When rhombohedral Sc₂YAlO₆ in R3, No. 146 is calculated with SevenNet-l3i5 (machine-learned potential), the volume is 12 Å³ per atom. When tetragonal La₂ZnTi₃O₁₀ in I-4m2, No. 119 (+1% isotropic strain within the (001) plane) is calculated with DFT (PBE), the volume is 13 Å³ per atom. When Pd6GeSi2 in P-6 is calculated with r2SCAN meta-GGA, the volume is 14 Å³ per atom. We ran MACE-MPA-0 (machine-learned potential) on CoNi3Si8 in C2/m and found that its volume is 13 Å³ per atom. We ran PET-OMAD-S (machine-learned potential) on tetragonal Ga₃AlAs₄ in P-4m2, No. 115 and found that its volume is 23 Å³ per atom. We ran SevenNet-0 (machine-learned potential) on ScHf2Nb in Pmm2 (-2% biaxial strain in the (001) plane) (remark: doubtful: it relaxed to a cell whose proportions differ from the given one's by over 8%) and found that its volume is 21 Å³ per atom. We ran r2SCAN meta-GGA on hexagonal NiPt in P-6m2, No. 187 and found that its volume is 13 Å³ per atom. When monoclinic Sc₄InN₅ in C2/m, No. 12 is calculated with DFT (PBEsol), the volume is 11 Å³ per atom. We ran PET-MAD-S 1.6 (machine-learned potential) on tetragonal Li₂PbIn in I4/mmm, No. 139 and found that its volume is 21 Å³ per atom. When rhombohedral GaInAsBi in R3m, No. 160 is calculated with PW91, the volume is 32 Å³ per atom. When rhombohedral Ga₂NAs in R3m, No. 160 is calculated with PBE+D3(BJ), the volume is 17 Å³ per atom. We ran r2SCAN meta-GGA on Cu3Au-type PtCu₃ and found that its volume is 13 Å³ per atom.